Simulation summary

Formula	Space group	System	Theory	Remark	Valence band maximum below the vacuum level [eV]
MgSiO3 (magnesium metasilicate)	-	(100)-cut slab, film thickness ~12 Å, plane indexed on the ordered lattice, Se replacing the outermost O atoms	HSEsol	-	4.64
ZrO2 (zirconium oxide)	-	(100)-cut slab, slab thickness of about 8 Å	GGA-PBE	-	7.48
ordered Hf0.5Zr0.5O2	No. 7	(010) facet, 15.1 Å slab	HSE06@PBE	-	8.23
ordered ZnS0.5Se0.5	No. 160	(11-20) facet, 3.9 Å slab	r²SCAN+rVV10	-	6.17
YNbO4	P2/c	(001) surface, 13.1 Å film	GGA-PBE	-	6.96
Te8S	No. 5	(100) facet, 7.4 Å slab	GGA-PBEsol	-	4.83
Sb2SeTe2	No. 160	two-dimensional (2D) nanosheet, 1 layer thick	HSE06@PBE	doubtful	4.99
TiHfSi2C4	No. 156	(11-20) facet, 4.9 Å slab	GGA-PBE	-	3.93
YInSSe2	-	sheet	WC	doubtful	6.78
baddeleyite-type TaNO	-	(001) facet, 7.6 Å slab	vdW-DF-cx	-	6.84
AgCuGa2O4	P-6m2	(11-20) surface, 4.5 Å film	GGA-PBEsol	-	4.75
rosiaite-type calcium metaantimonate	-	(11-20) facet, 8.0 Å slab	PBE+D3(BJ)	-	6.89